DFT results

formula	space group	case	functional	remark	quadrupolar coupling constant of ⁹¹Zr [MHz]	quadrupolar asymmetry parameter ηQ
monoclinic ZrO2	P21/c	vacancy of O, charge -1, spin 1/2, on the O site with 4 Zr at a mean 2.21 Å, about C1 symmetry, nucleus: Zr with 6 O at 2.07 to 2.26 Å, 3.43 Å from the atom with the most spin	HSE06	not checked against measurements	-33.8	0.19